First-principles data

| Compound | Space group | Functional | Volume [Å^3/atom] |
|---|---|---|---|
| Y6SnSiC2 | Fm-3m | vdW-DF3-opt1 | 22.1 |
| monoclinic I2BrF | C2/m | r²SCAN+D3(BJ) | 33.9 |